DFT results

- Ca2GaRhO5 in Cmc2_1: HSE06 optical permittivity ε_opt 4.40, index of refraction (n) 2.10, birefringence 0.263, sub-bandgap reflectance 0.125, electronic polarizability 13.4 Å³ per formula unit